Calculated properties

## Ir2 Na2 Pt1 Se6 in C2/m
r2SCAN results
electron occupation of the 5d subshell per platinum atom: 8.4
centre of gravity of the occupied Pt 5d states with respect to the top of the valence band: -3.82 eV
electron occupation of the 5d subshell per iridium atom: 7.7
centre of gravity of the occupied Ir 5d states with respect to the top of the valence band: -2.34 eV
electron occupation of the 4p subshell per selenium atom: 4.5
centre of gravity of the occupied Se 4p states with respect to the top of the valence band: -3.36 eV